At the DFT (r2SCAN) level, a single C atom inserted into amorphous Ti₄₇N₃₃O₂₀ (ensemble average over cells) (remark: not checked against measurements; a site's energy may be too low, if the glass itself settled; a most stable site has a host atom moved to another place, and a lower one may have been missed; an unconverged hop may be higher; the chain of hops may not join up in DFT; a learned potential made the glass) shows a zero-point shift in the diffusion activation energy of -0.01 eV.